TM run on tetragonal In2GaTe3 [I4/mmm] finished: near-Fermi-level density of states (DOS, window half-width ≈ 0.2 eV) = 0.453 states/eV per atom
r²SCAN+SOC run on orthorhombic HfMoGe(100) [Pnma], 13.9 Å film finished: near-Fermi-level density of states (DOS, window half-width ≈ 0.2 eV) = 0.502 states/eV per atom